| Crystal | Symmetry | Theory | G [GPa] | Elastic modulus [GPa] |
|---|---|---|---|---|
| Ca2CdAs2 | Cmc21 | r2SCAN | 30 | 74 |
| cubic Laves phase GdNi2 | - | r2SCAN | 49 | 131 |